DFT results

Formula & Symmetry & Method & Elastic shear modulus [GPa] & Tensile modulus [GPa] \\
\hline
BaGa$_{2}$Te$_{2}$Se$_{2}$ & Cccm, orthorhombic & r²SCAN+rVV10 & 17 & 42 \\
NbS & P-6m2 & r²SCAN & 106 & 267 \\
Gd$_{3}$BiMo$_{6}$O$_{24}$ & P1, triclinic & r²SCAN & 30 & 78 \\
marcasite-type RuSb2 & Pnnm & r²SCAN & 88 & 215 \\
Fe$_{3}$Ir$_{13}$ & Amm2, orthorhombic & r²SCAN & 183 & 461 \\
Hf$_{2}$Sn & Pnma, orthorhombic & r²SCAN & 57 & 148 \\
Y$_{5}$Te$_{4}$Se & I4/m, tetragonal & r²SCAN+rVV10 & 28 & 75 \\
Nb$_{5}$Si$_{2}$As & I4/mcm, tetragonal & r²SCAN & 121 & 303 \\
Na$_{3}$AlAs$_{2}$ & Ibam, orthorhombic & r²SCAN & 15 & 38 \\
ScNi & Pm$\bar{3}$m, cubic & GGA-PBEsol & 50 & 132 \\
weberite-type Y$_{3}$TaO$_{7}$ & C222$_{1}$, orthorhombic & r²SCAN & 87 & 218 \\
Li$_{3}$Ni$_{4}$Ge$_{2}$ & P$\bar{3}$m1, trigonal & r²SCAN & 60 & 153 \\